First-principles data

optB88-vdW//rev-vdW-DF2 run on the reaction CH3CCC(CH3)O* → CH3CCCCH3* + O* on Co/Si-terminated CoSi2(110) (remark: not checked against measurements) finished: reaction energy at infinite separation of the adsorbed species = -0.82 eV
ωB97M-V//r2SCAN+rVV10 run on otherwise clean GaN(10-10) at ε∥ = −1.5%, reaction NH3(g) + CH3* → NH2* + CH4(g) (exchange with a surface group; the molecule's H atom bonds to the surface group's C atom, and the rest of the molecule stays on the surface) at a surface Ga atom, H adsorbed on a neighbouring N atom, 1.28 nm² slab cell (remark: not checked against measurements) finished: adsorption energy before reaction, E(adsorbed) − E(separated) = -1.70 eV, reaction energy ΔE, separated reactants → separated products = -0.43 eV, energy of the adsorbed products relative to the separated reactants, before desorption = -0.77 eV, desorption energy of the volatile product = 0.33 eV
LAK on r2SCAN geometries run on amorphous Ga-Zn-O with Ga:Zn = 1:2, O atom (bonded to 2 Ga and 1 Zn at 1.84 to 2.02 Å), pristine structure from quench run 6 (remark: such values missed their lab check; a learned potential made the glass) finished: ¹⁷O quadrupolar coupling constant C_Q = 4.03 MHz
RPBE on rescaled r2SCAN geometries run on Os2Al3 (space group I4/mmm, No. 139), isolated 0.88 nm thick (110) slab, 4-monolayer film, J ∥ [1-10], 300 K (remark: not checked against measurements) finished: ballistic conductance per unit width = 8.01 G₀/nm, ballistic conductance normalised to cross-sectional area = 0.698 ×10¹⁵ S/m², ballistic conductance per unit area relative to bulk = 1.25, bulk-normalized conductivity (CRTA, same τ as bulk) = 0.685
binary-encounter-Bethe (BEB) theory on G0W0 levels//ωB97X-D3(BJ) run on gaseous AlMe2(NiPr2), name: (diisopropylamido)dimethylaluminium (remark: not checked against measurements) finished: electron-impact ionisation rate coefficient for Maxwellian electrons at kT = 2 eV = 7.9e-16 m³/s, electron-impact ionisation rate coefficient for Maxwellian electrons at kT = 3 eV = 6.2e-15 m³/s, electron-impact ionisation rate coefficient for Maxwellian electrons at kT = 5 eV = 4.1e-14 m³/s, electron-impact ionisation rate coefficient for Maxwellian electrons at kT = 10 eV = 2.1e-13 m³/s
RPBE//r2SCAN+rVV10 run on initially clean Si(111)-(2×2) adatom–rest-atom surface after adsorption of 10.4 Br atoms per nm², reaction Br(g) → Br(surface), 1.53 nm² surface cell (remark: r2SCAN+rVV10 missed its lab check on metals; a rebuilt layer, which a real surface needn't reach) finished: mean differential reaction energy over the range from zero to this coverage = -2.59 eV
HSE06 run on β-Ga2O3, Li atom occupying a Ga lattice site complexed with the H interstitial, charge 0, spin 1/2, on the Ga site with 4 O at a mean 1.84 Å, about C1 symmetry, nucleus: Li with 4 O at 1.79 to 2.01 Å, part of the defect, 1.9 Å from the atom with the most spin (remark: the sign means little, as η is near 1) finished: CQ(⁷Li) = 0.21 MHz, EFG asymmetry parameter η = 1
r2SCAN+rVV10 run on amorphous CaMgSi2O6, one H2 molecule, at one cell's bottleneck, in a ring of 2 Mg, 3 Si and 5 O atoms, centred 2.01 Å from the nearest atom of the undisturbed glass, closest contact H to O 2.16 Å (remark: not checked against measurements; a learned potential made the glass; one of the path's saddles is unconfirmed, so the barrier may be too low) finished: bottleneck energy of the easiest permeation path through the glass, relative to the permeant in vacuum = 0.78 eV, Ea for diffusion (highest transition state on the easiest route through the glass vs. the most stable site) = 0.86 eV, ΔZPE (permeation barrier) = 0.13 eV
r2SCAN run on BAs (space group F-43m), C on As's site at the As core of the 90° Shockley partial, Burgers vector 1/6⟨112⟩, line along ⟨110⟩, glide plane (111), core structure: glide set, with the double-period reconstruction, one defect per 13.5 Å of line (remark: this method missed its lab check in Si; includes the potential of a charged line, which depends on the cell) finished: defect–dislocation interaction energy, attraction counted as positive, Fermi energy 0.11 eV above the valence band edge = 1.25 eV, defect–dislocation interaction energy, attraction counted as positive, Fermi energy 0.54 eV above the valence band edge = 1.25 eV
RPBE//r2SCAN+rVV10 run on Ge(111), with one Cl on each top Ge atom, etch step (*Ge)GeCl3 + *Ge-Cl → *Ge-*Ge + GeCl4(g), where the two that stay were already bonded before the step (GeCl4 leaving, with a neighbour's Cl; once the site has reacted with 2 HCl), 1.25 nm² cell (remark: r2SCAN+rVV10 missed its lab check on desorption; includes the strain of a crowded layer) finished: reaction energy to the separated products = -2.06 eV
r2SCAN run on BeTe (space group F-43m, No. 216), stretched along [111], otherwise unconstrained finished: true stress σ at a tensile strain of 15% = 9.55 GPa
optB88-vdW//rev-vdW-DF2 run on SiCl4/CoSi(100) (Co/Si termination, Cp precoverage 1.9 nm⁻²), surface cell area 1.56 nm² (remark: the same calculation in rev-vdW-DF2 missed its lab check on clean surfaces) finished: chemisorption or physisorption energy (negative if bound) = -0.83 eV
CCSD(T)//ωB97X-D3(BJ) run on gas-phase dissociative electron attachment e⁻ + AlCl3(NMe3) → AlCl2(NMe3) + Cl⁻ (remark: not checked against measurements) finished: thermodynamic threshold energy at 0 K = 1.89 eV
RPBE on rescaled PBEsol geometries run on NiAl (space group Pm-3m, No. 221), atomic hydrogen adsorbed on the (110) surface, step-site H bonded to 1 edge plus 1 terrace Ni neighbors, non-reconstructed (5 4 -1) slab, steps ∥ [1-11], 10.5 Å terraces, 9.9 Å of step per adsorbate (remark: not checked against measurements) finished: energy relative to the best terrace site, lower of 2 distinct values = -0.05 eV, energy relative to the most stable terrace site (higher of 2 distinct values) = -0.04 eV
r2SCAN run on amorphous In-Zn-O with In:Zn = 1:3, O atom (bonded to 1 In and 3 Zn; 2.56 Å from the defect) at an O vacancy with one H 2.2 Å away (charge -1; as H on metal; the missing O was bonded to 1 In and 3 Zn; the metals nearest to the vacant site are Zn at 1.6 Å, In at 1.9 Å, Zn at 2.1 Å, Zn at 2.2 Å and Zn at 3.2 Å) (remark: such values missed their lab check; a learned potential made the glass; the structure isn't a minimum in HSE06; it may ionize in a larger cell; metals trap two of the electrons, and in HSE06 such forms are almost never as stable as charge +1; the sign means little, as η is near 1) finished: ¹⁷O quadrupolar coupling constant C_Q = 1.92 MHz, EFG asymmetry parameter η = 0.98
rev-vdW-DF2 on r2SCAN+rVV10 geometries run on one Cl atom on free-standing pristine monolayer 1H-MoS2, at the transition state for passing through (remark: bonds of the sheet break open; new bonds form within the sheet) finished: total spin magnetic moment = 1 μB
ωB97M-V/SMD//B3LYP-D4 run on the aqueous cleavage of the Si-O bond of SiF3-OSiH3 (a cluster model of SiO2) by acid hydrolysis with H3O⁺, 4 further explicit waters, etchant at 1 mol/L, associative path (remark: this method missed its lab check; probably too high, as the hydronium must stay beside the bond) finished: G_rel of the reactant complex (RC) at 25 °C, with the infinitely separated reactants set to zero = 27.6 kJ mol⁻¹, first transition-state free energy referenced to the reactants at infinite separation (silicon–oxygen bond formation, 25 °C) = 40.0 kJ mol⁻¹, ΔG for forming the first intermediate, an adduct, from the separate reactants at 25 °C = 35.0 kJ mol⁻¹, ΔG(separated reactants → TS2) at 25 °C with 2 H transfers in TS2 = 55.8 kJ mol⁻¹, free energy of intermediate 2 (an adduct) with respect to the isolated reactants at 25 °C = 42.0 kJ mol⁻¹, relative Gibbs energy of TS3 (Si-O scission, 25 °C, separated reactants = 0) = 48.2 kJ mol⁻¹
PBEsol ΔSCF on r2SCAN+rVV10 geometries run on bare β-Si3N4(10-10), S atom (bonded to H and C, and to Si of the surface) of intact adsorbed EtSH, coverage 0.76 per nm² (remark: not checked against measurements) finished: ΔBE(S 2p3/2) vs. S bonded to H and C in EtSH(g) = 1.93 eV
optB86b-vdW on r2SCAN geometries run on W (space group Pm-3n, No. 223), vacancy-mediated Pt diffusion, W-site substitutional–vacancy pair, vacancy also on the W site (remark: the same calculation in r2SCAN missed its lab check on differences between solutes) finished: intrinsic diffusion activation energy (equilibrium vacancies) = 6.62 eV, activation energy for diffusion with a frozen-in vacancy concentration = 3.01 eV
HSE06 ΔSCF run on (001)Si/SiO2 structure (model no. 3), O atom (bonded to 2 Si at 1.60 to 1.63 Å with an angle of 154°; 4.2 Å from the defect's centre; 0.3 Å into the amorphous SiO2 from the interface) at a Si vacancy with added 3 H (charge -1; 3.3 Å into the Si from the interface) in a stack (remark: atoms' shifts narrowly missed their lab check; one small model of the interface) finished: EB − ⟨EB⟩ for O 1s (average taken inside the amorphous SiO2 without the defect) = -1.28 eV
HSE06 run on Si vacancy near the interface of a HfO2/SiO2 stack on Si(001), in Si, 4.4 Å from interface 1 (upper Si(001) face in contact with SiO2), site coordinated by 4 Si (remark: one site in one model; the defect moves or rebonds away from this site; a nearby site is lower; a lower state of another sort isn't counted; not converged with the cell's size; a broken-symmetry spin state; this method missed its lab check; includes rebonding) finished: configuration coordinate displacement ΔQ for the +2/0 transition = 18.7 amu^½ Å
r2SCAN ΔSCF on HSE06 geometries run on Si3N4 on (001) silicon, N atom (bonded to 2 Si at 1.63 to 1.65 Å with an angle of 133°; 2.9 Å from the defect's centre; 0.3 Å into the amorphous Si3N4 from the interface) at interstitial H (charge +1; 2.2 Å into the Si from the interface) in a stack (remark: atoms' shifts narrowly missed their lab check; one small model of the interface) finished: EB − ⟨EB⟩ for N 1s (average taken inside the amorphous Si3N4 without the defect) = -1.47 eV
rev-vdW-DF2 run on Al(iPr-amd)Cl adsorbed on Al/Cu-terminated η2-CuAl(001) (axes b < c < a), iPr-amd: N,N'-diisopropylacetamidinate finished: length of the Al–N bond in the adsorbed state = 1.96 Å, length of the longest C-N bond within the adsorbed species = 1.58 Å, length of the Al–Cl bond in the adsorbed state = 2.15 Å
r2SCAN run on amorphous oxide with a metal composition of In:Ga:Zn = 3:2:1, O atom (bonded to 2 In and 2 Ga; 3.23 Å from the defect) at an O vacancy (charge 0; the missing O was bonded to 1 In, 2 Ga and 1 Zn; nearest metals Ga at 1.8 Å, In at 1.8 Å, Zn at 2.5 Å, Ga at 2.5 Å and Ga at 3.5 Å) (remark: not checked against measurements; a learned potential made the glass; with the core hole its sign may differ) finished: initial-state oxygen 1s core-electron binding energy minus its mean value in the film without defects = 0.29 eV, initial-state chemical shift of the O 1s XPS binding energy from the same atom's defect-free value = -0.24 eV